Computed values

amorphous phase of InGaZnO<sub>4</sub> (3 K/ps quench), O atom (neighbours Ga at 1.86 Å (which has 4 O), Zn at 1.98 Å (5 O), Ga at 2.09 Å (6 O), In at 2.39 Å (3 O); 3.49 Å from the defect) at an O vacancy (charge 0; the missing O was bonded to 1 In, 1 Ga and 2 Zn; nearest metals In at 1.5 Å, Ga at 1.8 Å, Zn at 2.2 Å, Zn at 2.7 Å and Ga at 3.5 Å), spectral broadening 1 eV, measured ZnO peak used as the energy calibration standard; r2SCAN with half a core hole (remark: such values missed their lab check; a learned potential made the glass; includes a lasting rearrangement of the glass); O K-edge onset energy (σ = 0.25 Mb) 532.38 eV; O K-edge absorption centroid position in the 528–548 eV window 538.81 eV; photon energy of the 1st of 2 absorption maxima at the oxygen K edge 535.5 eV; O K-edge NEXAFS peak energy (2nd peak out of 2) 539.3 eV